Compound	Symmetry	Case	Functional	Remark	Result
Pt2NiZn	I4/mmm	spins alternating (110) planes	GGA-PBEsol	-	calculated band gap E_g 0.00 eV
Ag₂In₄BiSbS₄	C222	-	GGA-PBEsol	-	V/N 27.6 Å3/atom
MnO₃Cl	Cmc2₁	external pressure of 4 GPa	DFT-LDA	-	V/N 12.9 Å3/atom
GeSeO	P3₁	-	r²SCAN	-	V/N 21.1 Å3/atom
SrAlBi₂	P4/mmm	-	PET-OMAD-S (machine-learned potential)	-	elastic modulus C44 23.67 GPa; ν (Hill average) 0.306; longitudinal wave velocity of the polycrystalline aggregate 2.992 km s⁻¹; transverse acoustic velocity v_T in polycrystalline form 1.581 km s⁻¹; Debye temperature derived from elastic moduli 172.8 K
As₄Se₂S₃	C2/c	ε = -3.6% along [100], all other strain components zero	MGGAC	doubtful	extinction coefficient κ (λ = 589 nm) 0.386
rock-salt TaC	Fm-3m	(111) plane strained biaxially by -2.4%	HSE	-	calculated band gap E_g 0.00 eV
Yb₄SiSe₃	P2/c	-	PET-OMat-S (machine-learned potential)	-	arithmetic mean of the Voigt and Reuss shear moduli 41.19 GPa; polycrystalline Young's modulus (Hill) 104.7 GPa; highest Γ-point phonon frequency of the simulation cell 329.3 1/cm; ΔE relative to the I4/mmm configuration 1.618 meV/atom; ν (Hill average) 0.271; longitudinal wave velocity of the polycrystalline aggregate 3.896 km s⁻¹
Ge₂MnTe₄	R-3m	-	rev-vdW-DF2	-	V/N 27.0 Å3/atom
Ru₆AgCu	C2/m	-	GGA-PBEsol	-	enthalpy of formation 0.42 eV atom⁻¹
Ba₆Bi₃N₂	I4/mmm	under uniaxial strain of -2% in the [110] direction	HISS	doubtful: it relaxed to a cell whose proportions differ from the given one's by over 8%	calculated band gap E_g 0.00 eV
Sc2Pt8As	P4/mmm	-	DFT-LDA	-	density of states within about 0.4 eV of the Fermi energy 0.410 states/eV per atom
ZrAgZn	P-62m	-	r²SCAN	-	calculated band gap E_g 0.00 eV
TaGeSe₂	P6₃/mmc	-	GGA-PBEsol	-	V/N 21.3 Å3/atom
Sc₂C	P-3m1	-	r2SCAN+rVV10	-	density of states within about 0.2 eV of the Fermi energy 0.759 states/eV per atom; average Fermi velocity 2.205 10⁵ m/s
1T-PdSe2	P-3m1	-1% uniaxial strain along [1-100]	r²SCAN	-	average lateral strain 0.447 %
ScBiO₂	R-3m	-	GGA-PBEsol	-	V/N 15.8 Å3/atom
Y₅Ti₃N₈	R-3m	ε = +1.6% along [1-100], all other strain components zero	GGA-PBEsol	-	density of states within about 0.4 eV of the Fermi energy 0.276 states/eV per atom; strain-induced change in total energy 3.704 meV/atom; uniaxial stress (+ tensile, − compressive) 5.968 GPa
NbMoRuCo	F-43m	+2.4% uniaxial strain along [111]	PBEsol+DMFT	-	long-time d-shell moment in the paramagnet (maximum over sites) 0.611 Bohr magnetons; largest instantaneous d-electron local moment 1.773 Bohr magnetons; quasiparticle mass renormalization 1.487
Sc2Rh4ZnSn	R-3m	-	PET-OMat-S (machine-learned potential)	without LO-TO splitting	highest phonon wavenumber at q = 0 (without LO–TO splitting) 244 1/cm
MnP-type IrSi	Pnma	-	r²SCAN	-	reflectance R at λ = 589 nm 35.84 %; RI at 589 nm 3.651; extinction coefficient κ (λ = 589 nm) 1.062; RI at 193 nm 2.721; extinction coefficient κ (λ = 193 nm) 2.117
Sb₂AlNAs₂	P-3m1	-	PET-OMAD-S (machine-learned potential)	-	enthalpy of formation 0.26 eV atom⁻¹
MgLaCu2	Fm-3m	-	HISS	-	density of states within about 0.2 eV of the Fermi energy 0.709 states/eV per atom; average Fermi velocity 5.081 10⁵ m/s
ordered Al₀.₅In₀.₅Bi₂Se₄	P2/m	under uniaxial strain of -1% in the [100] direction	r²SCAN	-	density of states within about 0.4 eV of the Fermi energy 0.356 states/eV per atom; strain-induced change in total energy 0.300 meV/atom; uniaxial stress (+ tensile, − compressive) -0.348 GPa